First-principles data

[r²SCAN+U+rVV10] chromium(III) oxychloride (space group Pmmn, #59): volume = 15.8 Å³ per atom
[r²SCAN+rVV10] Cs4SrCl6 (space group R-3c): volume = 37.2 Å³ per atom